According to r²SCAN+rVV10, a-Ta–Ti–O (17.1 at.% Ta, 13.4 at.% Ti and 69.5 at.% O) (remark: a learned potential made the glass) has a harmonic specific heat at 100 K of 0.152 J/(g K), a harmonic specific heat at 150 K of 0.231 J/(g K), a harmonic specific heat at 200 K of 0.294 J/(g K), a harmonic specific heat at 250 K of 0.342 J/(g K), a harmonic specific heat at 300 K of 0.378 J/(g K) and a harmonic specific heat at 400 K of 0.425 J/(g K).
At the r²SCAN+rVV10 level, a-Si–O–Na (16.7 at.% Si, 50 at.% O and 33.3 at.% Na) (remark: a learned potential made the glass; the cells have voids) shows a harmonic specific heat at 100 K of 0.417 J/(g K), a harmonic specific heat at 150 K of 0.599 J/(g K), a harmonic specific heat at 200 K of 0.727 J/(g K), a harmonic specific heat at 250 K of 0.822 J/(g K), a harmonic specific heat at 300 K of 0.895 J/(g K) and a harmonic specific heat at 400 K of 0.997 J/(g K).
According to r²SCAN, amorphous CoFeP alloy (atomic ratio Co:Fe:P = 51:29:20) (remark: a learned potential made the glass) has a harmonic specific heat at 100 K of 0.242 J/(g K), a harmonic specific heat at 150 K of 0.334 J/(g K), a harmonic specific heat at 200 K of 0.384 J/(g K), a harmonic specific heat at 250 K of 0.413 J/(g K), a harmonic specific heat at 300 K of 0.430 J/(g K) and a harmonic specific heat at 400 K of 0.449 J/(g K).
At the r²SCAN+rVV10 level, a-SiN:H (43 at.% Si, 29 at.% N and 28 at.% H, 2.331 g/cm3) (remark: a learned potential made the glass) shows a harmonic specific heat at 100 K of 0.238 J/(g K), a harmonic specific heat at 150 K of 0.407 J/(g K), a harmonic specific heat at 200 K of 0.561 J/(g K), a harmonic specific heat at 250 K of 0.696 J/(g K), a harmonic specific heat at 300 K of 0.810 J/(g K) and a harmonic specific heat at 400 K of 0.981 J/(g K).